Simulation summary

Calculations on Nb₃C₂ (Immm) (face: (1 0 3), rich: C) with DFT (r2SCAN) yield a (103) surface energy γ for the lowest-energy termination at the carbon-rich limit of 2.21 J/m2 and a work function Φ of the lowest-energy (103) surface termination at the C-rich limit of 3.84 eV.